With DFT (r2SCAN), we obtain for Sc3CoAl3Si2 (P-62m) a states at the Fermi level per eV per atom of its element (Sc 3d) of 0.47, a states at the Fermi level per eV per atom of its element (Co 3d) of 0.51, a states at the Fermi level per eV per atom of its element (Al 3p) of 0.14 and a states at the Fermi level per eV per atom of its element (Si 3p) of 0.073.
With r²SCAN+SOC, we obtain for BiZr3F15 (P-1) a valence spin splitting of 0.00 meV, a valence spin splitting coefficient α of 0.00 eV Å, a conduction spin splitting of 0.00 meV and a conduction spin splitting coefficient α of 0.00 eV Å.
Calculations on the La-Rh-Bi compound La4Rh3Bi8 (#115) with r²SCAN+rVV10 yield an electrons per atom (filled shells, La 5d) of 2.1, an electrons per atom (filled shells, La 4f) of 0.2, a band centre from the Fermi level (filled shells, La 4f) of -1.54 eV, an electrons per atom (filled shells, Rh 4d) of 8.4, a band centre from the Fermi level (filled shells, Rh 4d) of -2.43 eV and an electrons per atom (filled shells, Bi 6s) of 1.7.
Calculations on Bi2CoTiO6 (bismuth cobalt titanium oxide) (#14) with r²SCAN+U yield an electron density of states mass of 1.4 m_e, an effective density of conduction states at 300 K of 4.1e+19 per cm³, a distance to the next conduction band of its spin of 0.00 eV, a hole mass of 1.9 m_e, a hole density of states mass of 1.8 m_e and an effective density of valence states at 300 K of 5.9e+19 per cm³.